compound & system & functional & remark & isotropic hyperfine coupling constant of ¹⁷⁷Hf [MHz] & ¹⁷⁷Hf dipolar HFC A$_{dip}$ (A∥ = A$_{iso}$ + 2A_dip) [MHz] \\
\hline
m-HfO$_{2}$ & zirconium incorporated on the hafnium sublattice (Zr$_{Hf}$), charge -1, spin 1/2, about C1 symmetry, nucleus: Hf with 7 O at 2.04 to 2.26 Å, 3.41 Å from the atom with the most spin & r²SCAN on HSE06 geometries & hardly checked against measurements for such a metal; the orbital term is left out, and may be large; the isotropic part lacks core polarization & 6.26 & 0.28 \\